{"compound": "AlSb (space group F-43m) doped with Si to 1.1×10²¹ cm⁻³ (6.25% substitution of Al)", "system": "ordered doping with neutral centers, lattice parameters constrained to undoped r2SCAN+rVV10 values, excluding spin-orbit coupling", "method": "LAK on r²SCAN geometries", "remark": "not checked against measurements; its carriers are neither clearly free nor bound", "theoretical mean energy of the majority-spin in-gap impurity band above the valence band maximum [eV]": 1.54, "theoretical lower edge of the majority-spin in-gap impurity band relative to the VBM [eV]": 1.09, "theoretical height of the majority-spin in-gap dopant band top above the VB edge [eV]": 1.68, "occupancy of the majority-spin in-gap impurity band [%]": 79, "weight of the majority-spin in-gap impurity states on the Si site [%]": 18, "fraction of the majority-spin in-gap impurity band localized on the nearest neighbors of Si [%]": 45}
{"compound": "α-Ga2O3 (R-3c) with Ti on 6.25% of the Ga sites (2.6×10²¹ cm⁻³)", "system": "periodic array of neutral dopants, at the undoped r2SCAN lattice, site symmetry 1, no spin-orbit coupling", "method": "LAK on r²SCAN geometries", "remark": "not checked against measurements; another form is close in energy, and other methods may prefer it", "theoretical mean energy of the majority-spin in-gap impurity band above the valence band maximum [eV]": 3.87, "theoretical lower edge of the majority-spin in-gap impurity band relative to the VBM [eV]": 3.86, "theoretical height of the majority-spin in-gap dopant band top above the VB edge [eV]": 3.88, "occupancy of the majority-spin in-gap impurity band [%]": 100, "weight of the majority-spin in-gap impurity states on the Ti site [%]": 88, "fraction of the majority-spin in-gap impurity band localized on the nearest neighbors of Ti [%]": 6}
{"compound": "As-doped HfS2 (P3̅m1), 1.04% As_S, 3.1×10²⁰ cm⁻³", "system": "neutral dopants periodically arranged in the layered bulk, cell fixed to the undoped r2SCAN+rVV10 one, spin-orbit interaction omitted", "method": "LAK on r²SCAN+rVV10 geometries", "remark": "not checked against measurements; the valence band edge is ill-defined", "theoretical mean energy of the majority-spin in-gap impurity band above the valence band maximum [eV]": 0.05, "theoretical lower edge of the majority-spin in-gap impurity band relative to the VBM [eV]": 0.00, "theoretical height of the majority-spin in-gap dopant band top above the VB edge [eV]": 0.13, "occupancy of the majority-spin in-gap impurity band [%]": 100, "weight of the majority-spin in-gap impurity states on the As site [%]": 20, "fraction of the majority-spin in-gap impurity band localized on the nearest neighbors of As [%]": 10}
{"compound": "3C-SiC (space group F-43m) doped with 1.5×10²¹ cm⁻³ Cd occupying 3.12% of the Si sites", "system": "periodic dopants in the neutral charge state, lattice vectors of the r2SCAN-relaxed undoped host, spin-orbit effects omitted", "method": "LAK on r²SCAN geometries", "remark": "not checked against measurements; the valence band edge is ill-defined", "theoretical mean energy of the majority-spin in-gap impurity band above the valence band maximum [eV]": 0.21, "theoretical lower edge of the majority-spin in-gap impurity band relative to the VBM [eV]": 0.11, "theoretical height of the majority-spin in-gap dopant band top above the VB edge [eV]": 0.32, "occupancy of the majority-spin in-gap impurity band [%]": 100, "weight of the majority-spin in-gap impurity states on the Cd site [%]": 15, "fraction of the majority-spin in-gap impurity band localized on the nearest neighbors of Cd [%]": 34}